Calculated properties

compound; space group; functional; remark; calculated band gap [eV]
Sr8Rh3NbO16; I-42m; HSE06; -; 0.4
C₇H₉CuIN; C2/c, monoclinic; HSE06; -; 2.6
Ac₂NSeBr; C2/m, monoclinic; HSE06; -; 2.0
RbBa₂SbO₅; Immm, orthorhombic; HSE06; -; 4.2
Fr2NaTlF6; Fm-3m; HSE06; -; 5.5
Rb2NbI4Cl2; C2/m; HSE06; -; 1.7
LiNiAlF₆; P4₂nm, tetragonal; r2SCAN+U; -; 5.5
Ho2Sc2BCl5; C2/m; HSE06; 4f levels left out; 0.0
Zr₃PN₆; Cmc2₁, orthorhombic; HSE06; -; 0.0
C₇H₆S₄; P2₁/c, monoclinic; HSE06; -; 2.6
Ba₃IrO₇; P4/mbm, tetragonal; HSE06; -; 0.3
HgHfF₆; R3̄, rhombohedral; HSE06; -; 5.7
PdAuIn₂; P3̄m1, trigonal; r²SCAN; -; 0.0
YAgAl; C2/m, monoclinic; r²SCAN; -; 0.0
Cs₃Ca₂PaO₆; C2/m, monoclinic; HSE06; -; 4.2
CsHg₄I; F4̄3m, cubic; HSE06; -; 0.9